DFT results

attack of H3PO4(aq) that breaks the Si–N bond of Si(NH2)3-NHSiH3 (a cluster representing silicon nitride), 3 further explicit waters, etchant at 1 mol/L, associative path | PBE0-D3(BJ)/SMD//B3LYP-D4 (remark: this method missed its lab check) | G_rel of the 3rd intermediate (adduct, T = 25 °C, zero at isolated reactants): -35.9 kJ/mol | free energy of TS4 (2 hydrogen transfers) relative to the isolated reactants at 25 °C: -29.3 kJ/mol | free energy of the adduct INT4 relative to the isolated reactants at 25 °C: -53.3 kJ/mol | ΔG(TS5, Si-N breaking) at 25 °C relative to separated reactants: -31.0 kJ/mol | product-complex free energy at 25 °C, referenced to the free reactants: -95.5 kJ/mol
the aqueous cleavage of the Si-N bond of Si(NH2)3-N(SiH3)2 (a cluster model of silicon nitride) by NH2OH (by its O), 3 further explicit waters, etchant at 1 mol/L, associative path | PBE0-D3(BJ)/SMD//B3LYP-D4 (remark: this method missed its lab check) | G_rel of the 3rd intermediate (adduct, T = 25 °C, zero at isolated reactants): -0.3 kJ/mol | G_rel of the 4th TS (Si–N bond-breaking step, 25 °C, separated reactants as reference): 64.2 kJ/mol | product-complex free energy at 25 °C, referenced to the free reactants: -21.9 kJ/mol
aqueous-phase reaction of H3PO4 with the borosilicate glass cluster model SiF3-OB(OH)3⁻ that breaks the Si–O bond, 3 further explicit waters, etchant at 1 mol/L, associative path | LC-ωPBE-D3(BJ)/SMD//B3LYP-D4 (remark: this method missed its lab check) | G_rel of the 3rd intermediate (adduct, T = 25 °C, zero at isolated reactants): -13.8 kJ/mol | free energy of the adduct INT4 relative to the isolated reactants at 25 °C: 9.2 kJ/mol | ΔG(TS5, Si-O breaking) at 25 °C relative to separated reactants: 13.6 kJ/mol | product-complex free energy at 25 °C, referenced to the free reactants: -4.4 kJ/mol
aqueous-phase H3O⁺-promoted hydrolysis of the Si–O linkage in a Si(NH2)3-OSiH3 cluster representing silicon oxynitride, 3 further explicit waters, etchant at 1 mol/L, associative path | LC-ωPBE-D3(BJ)/SMD//B3LYP-D4 (remark: this method missed its lab check) | G_rel of the 3rd intermediate (adduct, T = 25 °C, zero at isolated reactants): -115.7 kJ/mol | free energy of TS4 (2 hydrogen transfers) relative to the isolated reactants at 25 °C: -19.1 kJ/mol | free energy of the adduct INT4 relative to the isolated reactants at 25 °C: -16.0 kJ/mol | ΔG(TS5, Si-O breaking) at 25 °C relative to separated reactants: -8.7 kJ/mol | product-complex free energy at 25 °C, referenced to the free reactants: -74.1 kJ/mol
the aqueous cleavage of the Si-N bond of Si(NH2)3-NH2 (a cluster model of silicon nitride) by HF with H3O⁺, 3 further explicit waters, etchant at 1 mol/L, its parts already together, associative path | ωB97M-V/C-PCM//B3LYP-D4 (remark: this method missed its lab check) | G_rel of the 3rd intermediate (adduct, T = 25 °C, zero at isolated reactants): -121.4 kJ/mol | free energy of the adduct INT4 relative to the isolated reactants at 25 °C: -111.0 kJ/mol | Gibbs energy change from the isolated reactants to the fourth transition state (silicon–fluorine bond formation) at 25 °C: -86.5 kJ/mol | relative Gibbs energy of intermediate 5 (adduct, 25 °C, separated reactants = 0): -163.8 kJ/mol | INT6 adduct free energy at 25 °C referenced to infinitely separated reactants: -165.2 kJ/mol | ΔG(TS5, Si-N breaking) at 25 °C relative to separated reactants: -144.6 kJ/mol
Si–N bond cleavage in the silicon nitride cluster model Si(NH2)3-NHSiH3 by HF with HCl in aqueous solution, 3 further explicit waters, etchant at 1 mol/L, its parts already together, associative path | r2SCAN-D4/SMD//B3LYP-D4 (remark: this method missed its lab check) | G_rel of the 3rd intermediate (adduct, T = 25 °C, zero at isolated reactants): -151.5 kJ/mol | ΔG‡ of TS4 (H transfer) measured from the separated reactants at 25 °C: -118.8 kJ/mol | free energy of the adduct INT4 relative to the isolated reactants at 25 °C: -120.2 kJ/mol | free energy of the fifth transition state (hydrogen transfer) with respect to the isolated reactants at 25 °C: -119.8 kJ/mol | relative Gibbs energy of intermediate 5 (adduct, 25 °C, separated reactants = 0): -123.8 kJ/mol | free-energy change at 25 °C on going from the separated reactants to the sixth transition state (cleavage of the Si-N bond): -97.2 kJ/mol
the aqueous cleavage of the Si-O bond of SiF3-OSiH3 (a cluster model of SiO2) by water (helped by NH4⁺), 3 further explicit waters, etchant at 1 mol/L, associative path | ωB97M-V/C-PCM//B3LYP-D4 (remark: this method missed its lab check) | G_rel of the 3rd intermediate (adduct, T = 25 °C, zero at isolated reactants): 42.3 kJ/mol | G_rel of the 4th TS (Si–O bond-breaking step, 25 °C, separated reactants as reference): 48.3 kJ/mol | product-complex free energy at 25 °C, referenced to the free reactants: 39.8 kJ/mol
Si-Sn bond-breaking step in wet etching of SiGeSn (modeled by the Si(OH)3-SnH3 cluster) by liquid water, 3 further explicit waters, in pure water, associative path | PBE0-D3(BJ)/SMD//B3LYP-D4 (remark: this method missed its lab check) | ΔG(isolated reactants → IM3) at 25 °C (bond broken and new group on the center in IM3): 47.1 kJ/mol | ΔG(TS4) vs. separated reactants (Si-O breaks, H transfer, 25 °C): 57.1 kJ/mol | Gibbs energy of the fourth intermediate relative to the separated reactants (with the bond broken and a new group on the center, 25 °C): 5.2 kJ/mol | free energy of the fifth transition state (hydrogen transfer) with respect to the isolated reactants at 25 °C: 17.4 kJ/mol | product-complex free energy at 25 °C, referenced to the free reactants: -66.6 kJ/mol
the aqueous cleavage of the Ti-O bond of Ti(OH)3-OSi(OH)3 (a cluster model of a silicate of Ti) by HF2⁻, 3 further explicit waters, etchant at 1 mol/L, a path on which the metal first binds the new group | LC-ωPBE-D3(BJ)/SMD//B3LYP-D4 (remark: this method missed its lab check; includes the metal's uptake of water; the metal may hold too few waters; forms with a further bridge, which can be much lower, were left out) | free-energy change from the separated reactants to the third intermediate at 25 °C (scissile bond intact, incoming non-water group coordinated to the metal): -29.4 kJ/mol | G_rel of the 4th TS (Ti–O bond-breaking step, 25 °C, separated reactants as reference): -22.3 kJ/mol | product-complex free energy at 25 °C, referenced to the free reactants: -35.5 kJ/mol
the aqueous cleavage of the Hf-O bond of Hf(OH)3-OZr(OH)3 (a cluster model of doped or mixed HfO2) by H2O2 (keeping its O-O bond), 3 further explicit waters, etchant at 1 mol/L, a path on which the metal first binds the new group | LC-ωPBE-D3(BJ)/SMD//B3LYP-D4 (remark: this method missed its lab check; includes the metal's uptake of water; the metal may hold too few waters; forms with a further bridge, which can be much lower, were left out) | free-energy change from the separated reactants to the third intermediate at 25 °C (scissile bond intact, incoming non-water group coordinated to the metal): -84.0 kJ/mol | free energy of TS4 (2 hydrogen transfers) relative to the isolated reactants at 25 °C: -39.4 kJ/mol | Gibbs energy of the fourth intermediate relative to the separated reactants (with the bond whole and a new group other than water on the metal, 25 °C): -36.6 kJ/mol | ΔG(TS5, Hf-O breaking) at 25 °C relative to separated reactants: -27.9 kJ/mol | product-complex free energy at 25 °C, referenced to the free reactants: -53.5 kJ/mol
aqueous cleavage of the Si-N bond of SiF3-N(SiH3)2 (a cluster model of silicon nitride) by NH2OH (by its O), 3 further explicit waters, etchant at 1 mol/L, associative path | PBE0-D3(BJ)/SMD//B3LYP-D4 (remark: this method missed its lab check) | G_rel of the 3rd intermediate (adduct, T = 25 °C, zero at isolated reactants): 26.9 kJ/mol | G_rel of the 4th TS (Si–N bond-breaking step, 25 °C, separated reactants as reference): 35.5 kJ/mol | product-complex free energy at 25 °C, referenced to the free reactants: -35.7 kJ/mol
the aqueous cleavage of the Ge-N bond of Ge(OH)3-NHGeH3 (a cluster model of germanium oxynitride) by OH⁻, 3 further explicit waters, etchant at 1 mol/L, associative path | r2SCAN-D4/SMD//B3LYP-D4 (remark: this method missed its lab check) | G_rel of the 3rd intermediate (adduct, T = 25 °C, zero at isolated reactants): -3.3 kJ/mol | G_rel of the 4th TS (Ge–N bond-breaking step, 25 °C, separated reactants as reference): 4.5 kJ/mol | product-complex free energy at 25 °C, referenced to the free reactants: -25.2 kJ/mol
the aqueous cleavage of the Si-N bond of Si(OSiH3)2(NH2)-NHSiH3 (a cluster model of silicon oxynitride) by HF, 3 further explicit waters, etchant at 1 mol/L, associative path | ωB97M-V/C-PCM//B3LYP-D4 (remark: this method missed its lab check) | G_rel of the 3rd intermediate (adduct, T = 25 °C, zero at isolated reactants): -39.7 kJ/mol | G_rel of the 4th TS (Si–N bond-breaking step, 25 °C, separated reactants as reference): -21.1 kJ/mol | product-complex free energy at 25 °C, referenced to the free reactants: -63.1 kJ/mol
aqueous reaction Si(NHSiH3)F2-NHSiH3 + HF2⁻ (Si–N scission, SiN_x cluster model), 3 further explicit waters, etchant at 1 mol/L, associative path | LC-ωPBE-D3(BJ)/SMD//B3LYP-D4 (remark: this method missed its lab check) | G_rel of the 3rd intermediate (adduct, T = 25 °C, zero at isolated reactants): -22.7 kJ/mol | free energy of the adduct INT4 relative to the isolated reactants at 25 °C: -26.0 kJ/mol | G_rel of the 4th TS (Si–N bond-breaking step, 25 °C, separated reactants as reference): -10.5 kJ/mol | product-complex free energy at 25 °C, referenced to the free reactants: -60.0 kJ/mol
Si–N bond cleavage by HF together with H3O⁺ in the silicon nitride cluster model Si(NH2)3-NHSi(NH2)3 in aqueous solution, 3 further explicit waters, etchant at 1 mol/L, its parts already together, associative path | ωB97M-V/C-PCM//B3LYP-D4 (remark: this method missed its lab check) | G_rel of the 3rd intermediate (adduct, T = 25 °C, zero at isolated reactants): -106.2 kJ/mol | ΔG‡ of TS4 (H transfer) measured from the separated reactants at 25 °C: -100.1 kJ/mol | free energy of the adduct INT4 relative to the isolated reactants at 25 °C: -131.2 kJ/mol | free energy of the fifth transition state (hydrogen transfer) with respect to the isolated reactants at 25 °C: -125.5 kJ/mol | relative Gibbs energy of intermediate 5 (adduct, 25 °C, separated reactants = 0): -173.0 kJ/mol | INT6 adduct free energy at 25 °C referenced to infinitely separated reactants: -124.0 kJ/mol
aqueous cleavage of the Si-N bond of Si(NH2)2F-NHSiH3 (a cluster model of silicon nitride) by water (helped by NH4⁺), 3 further explicit waters, etchant at 1 mol/L, associative path | PBE0-D3(BJ)/SMD//B3LYP-D4 (remark: this method missed its lab check) | G_rel of the 3rd intermediate (adduct, T = 25 °C, zero at isolated reactants): -24.3 kJ/mol | ΔG‡ of TS4 (H transfer) measured from the separated reactants at 25 °C: -19.9 kJ/mol | free energy of the adduct INT4 relative to the isolated reactants at 25 °C: -26.4 kJ/mol | Gibbs energy of the fifth transition state relative to the separated reactants (Si-O forms and H transfer, 25 °C): 6.4 kJ/mol | relative Gibbs energy of intermediate 5 (adduct, 25 °C, separated reactants = 0): -35.4 kJ/mol | Gibbs energy of the sixth transition state relative to the separated reactants (2 H transfers, 25 °C): -18.0 kJ/mol
aqueous cleavage of the Si-O bond of SiF3-OSi(OH)3 (a cluster model of SiO2) by water (helped by NH4⁺), 3 further explicit waters, etchant at 1 mol/L, associative path | LC-ωPBE-D3(BJ)/SMD//B3LYP-D4 (remark: this method missed its lab check) | G_rel of the 3rd intermediate (adduct, T = 25 °C, zero at isolated reactants): 28.8 kJ/mol | G_rel of the 4th TS (Si–O bond-breaking step, 25 °C, separated reactants as reference): 43.2 kJ/mol | product-complex free energy at 25 °C, referenced to the free reactants: 32.4 kJ/mol
the aqueous cleavage of the Si-N bond of Si(NH2)3-N(CH3)SiH3 (a cluster model of SiCN) by HF with H3O⁺, 3 further explicit waters, etchant at 1 mol/L, its parts already together, associative path | ωB97M-V/C-PCM//B3LYP-D4 (remark: this method missed its lab check) | G_rel of the 3rd intermediate (adduct, T = 25 °C, zero at isolated reactants): -159.7 kJ/mol | free energy of the adduct INT4 relative to the isolated reactants at 25 °C: -118.3 kJ/mol | free energy of the fifth transition state (hydrogen transfer) with respect to the isolated reactants at 25 °C: -121.0 kJ/mol | relative Gibbs energy of intermediate 5 (adduct, 25 °C, separated reactants = 0): -132.0 kJ/mol | free-energy change at 25 °C on going from the separated reactants to the sixth transition state (cleavage of the Si-N bond): -112.7 kJ/mol | product-complex free energy at 25 °C, referenced to the free reactants: -206.5 kJ/mol
the aqueous cleavage of the Si-N bond of Si(NHSiH3)2F-NHSiH3 (a cluster model of silicon nitride) by acid hydrolysis with H3O⁺, 3 further explicit waters, etchant at 1 mol/L, associative path | LC-ωPBE-D3(BJ)/SMD//B3LYP-D4 (remark: this method missed its lab check) | G_rel of the 3rd intermediate (adduct, T = 25 °C, zero at isolated reactants): 6.2 kJ/mol | G_rel of the 4th TS (Si–N bond-breaking step, 25 °C, separated reactants as reference): 24.4 kJ/mol | product-complex free energy at 25 °C, referenced to the free reactants: -31.4 kJ/mol
the aqueous cleavage of the Ge-O bond of GeCl(OH)2-OGeH3 (a cluster model of GeO2) by F⁻, 3 further explicit waters, etchant at 1 mol/L, associative path | ωB97M-V/C-PCM//B3LYP-D4 (remark: this method missed its lab check) | G_rel of the 3rd intermediate (adduct, T = 25 °C, zero at isolated reactants): -0.5 kJ/mol | G_rel of the 4th TS (Ge–O bond-breaking step, 25 °C, separated reactants as reference): 12.6 kJ/mol | product-complex free energy at 25 °C, referenced to the free reactants: -20.3 kJ/mol
aqueous Si(OH)3-OSiH3 + H2F3⁻ reaction (Si–O cleavage, SiO2 cluster model), 3 further explicit waters, etchant at 1 mol/L, associative path | ωB97M-V/SMD//B3LYP-D4 (remark: this method missed its lab check) | G_rel of the 3rd intermediate (adduct, T = 25 °C, zero at isolated reactants): 37.2 kJ/mol | product-complex free energy at 25 °C, referenced to the free reactants: 10.6 kJ/mol
aqueous reaction Si(NH2)2F-NHSiH3 + HF2⁻ (Si–N scission, SiN_x cluster model), 4 further explicit waters, etchant at 1 mol/L, associative path | r2SCAN-D4/SMD//B3LYP-D4 (remark: this method missed its lab check) | G_rel of the 3rd intermediate (adduct, T = 25 °C, zero at isolated reactants): -20.8 kJ/mol | ΔG‡ of TS4 (H transfer) measured from the separated reactants at 25 °C: -14.2 kJ/mol | free energy of the adduct INT4 relative to the isolated reactants at 25 °C: -14.4 kJ/mol | free energy of the fifth transition state (hydrogen transfer) with respect to the isolated reactants at 25 °C: 2.5 kJ/mol | relative Gibbs energy of intermediate 5 (adduct, 25 °C, separated reactants = 0): 2.6 kJ/mol | free-energy change at 25 °C on going from the separated reactants to the sixth transition state (cleavage of the Si-N bond): 8.0 kJ/mol
the aqueous cleavage of the Si-N bond of Si(NH2)2F-NHSiH3 (a cluster model of silicon nitride) by F⁻, 4 further explicit waters, etchant at 1 mol/L, associative path | LC-ωPBE-D3(BJ)/SMD//B3LYP-D4 (remark: this method missed its lab check) | G_rel of the 3rd intermediate (adduct, T = 25 °C, zero at isolated reactants): 26.9 kJ/mol | free energy of the adduct INT4 relative to the isolated reactants at 25 °C: 42.4 kJ/mol | ΔG(TS5, Si-N breaking) at 25 °C relative to separated reactants: 60.1 kJ/mol | product-complex free energy at 25 °C, referenced to the free reactants: -14.3 kJ/mol
the aqueous cleavage of the Si-N bond of Si(OH)3-NHSiF3 (a cluster model of silicon nitride) by HF2⁻, 3 further explicit waters, etchant at 1 mol/L, associative path | ωB97M-V/C-PCM//B3LYP-D4 (remark: this method missed its lab check) | G_rel of the 3rd intermediate (adduct, T = 25 °C, zero at isolated reactants): 18.7 kJ/mol | G_rel of the 4th TS (Si–N bond-breaking step, 25 °C, separated reactants as reference): 21.8 kJ/mol | product-complex free energy at 25 °C, referenced to the free reactants: -23.7 kJ/mol
Si–O bond-breaking reaction of Si(OH)F2-OSiH3 (SiO2 cluster model) in water with NH2OH as the O-nucleophile, 3 further explicit waters, etchant at 1 mol/L, associative path | ωB97M-V/SMD//B3LYP-D4 (remark: this method missed its lab check) | G_rel of the 3rd intermediate (adduct, T = 25 °C, zero at isolated reactants): 44.8 kJ/mol | G_rel of the 4th TS (Si–O bond-breaking step, 25 °C, separated reactants as reference): 45.3 kJ/mol | product-complex free energy at 25 °C, referenced to the free reactants: 8.1 kJ/mol
H3PO4-induced splitting of Zr(OH)3-OZr(OH)3 (ZrO2 model cluster) at its Zr–O bond under aqueous conditions, 3 further explicit waters, etchant at 1 mol/L, a path on which the metal first binds the new group | ωB97M-V/C-PCM//B3LYP-D4 (remark: this method missed its lab check; includes the metal's uptake of water; the metal may hold too few waters; forms with a further bridge, which can be much lower, were left out) | free-energy change from the separated reactants to the third intermediate at 25 °C (scissile bond intact, incoming non-water group coordinated to the metal): -118.7 kJ/mol | Gibbs energy of the fourth intermediate relative to the separated reactants (with the bond whole and a new group other than water on the metal, 25 °C): -155.7 kJ/mol | ΔG(TS5, Zr-O breaking) at 25 °C relative to separated reactants: -51.4 kJ/mol | product-complex free energy at 25 °C, referenced to the free reactants: -106.7 kJ/mol
Sn–O bond-breaking reaction of HF with the Sn(CH3)(OH)2-OSn(OH)2CH3 cluster (Sn-oxo photoresist model) in water, 3 further explicit waters, etchant at 1 mol/L, a path on which the metal first binds the new group | LC-ωPBE-D3(BJ)/SMD//B3LYP-D4 (remark: this method missed its lab check; includes the metal's uptake of water; the metal may hold too few waters; forms with a further bridge, which can be much lower, were left out) | free-energy change from the separated reactants to the third intermediate at 25 °C (scissile bond intact, incoming non-water group coordinated to the metal): -21.4 kJ/mol | product-complex free energy at 25 °C, referenced to the free reactants: -20.7 kJ/mol
aqueous cleavage of the Si-N bond of SiF2-NH in the ring SiF2NH(SiH2NH)2 (a cluster model of silicon nitride) by water, 3 further explicit waters, in pure water, associative path | PBE0-D3(BJ)/SMD//B3LYP-D4 (remark: this method missed its lab check) | G_rel of the 3rd intermediate (adduct, T = 25 °C, zero at isolated reactants): 4.4 kJ/mol | G_rel of the 4th TS (Si–N bond-breaking step, 25 °C, separated reactants as reference): 9.8 kJ/mol | product-complex free energy at 25 °C, referenced to the free reactants: -35.2 kJ/mol
ethylenediamine-assisted hydrolysis of the Si–N bond in the silicon nitride cluster model Si(NH2)2F-NHSiH3 in aqueous solution, 3 further explicit waters, etchant at 1 mol/L, associative path | ωB97M-V/C-PCM//B3LYP-D4 (remark: this method missed its lab check) | G_rel of the 3rd intermediate (adduct, T = 25 °C, zero at isolated reactants): 22.9 kJ/mol | product-complex free energy at 25 °C, referenced to the free reactants: -37.3 kJ/mol
aqueous reaction Si(NH2)(OH)2-NHSiH3 + F⁻ (Si–N cleavage, SiN_x cluster model), 3 further explicit waters, etchant at 1 mol/L, associative path | LC-ωPBE-D3(BJ)/SMD//B3LYP-D4 (remark: this method missed its lab check) | G_rel of the 3rd intermediate (adduct, T = 25 °C, zero at isolated reactants): 51.0 kJ/mol | product-complex free energy at 25 °C, referenced to the free reactants: 14.3 kJ/mol
wet chemical oxidation of the In-P bond in InP (cluster model In(OH)2(H2O)-PH2) by HO2⁻ in water, 3 further explicit waters, etchant at 1 mol/L, multistep oxidation | LC-ωPBE-D3(BJ)/SMD//B3LYP-D4 (remark: this method missed its lab check; includes the metal's uptake of water; the metal may hold too few waters) | Gibbs energy of the third intermediate relative to the separated reactants (with the bond whole and a new group other than water on the metal after the oxidant has split, 25 °C): -327.7 kJ/mol | G_rel of the 4th TS (In–P bond-breaking step, 25 °C, separated reactants as reference): -320.8 kJ/mol | product-complex free energy at 25 °C, referenced to the free reactants: -344.5 kJ/mol
the aqueous cleavage of the Si-O bond of SiF3-OSi(OH)3 (a cluster model of SiO2) by OH⁻ with N(CH3)4⁺, 3 further explicit waters, etchant at 1 mol/L, its parts already together, associative path | LC-ωPBE-D3(BJ)/SMD//B3LYP-D4 (remark: this method missed its lab check) | G_rel of the 3rd intermediate (adduct, T = 25 °C, zero at isolated reactants): -41.2 kJ/mol | product-complex free energy at 25 °C, referenced to the free reactants: -86.2 kJ/mol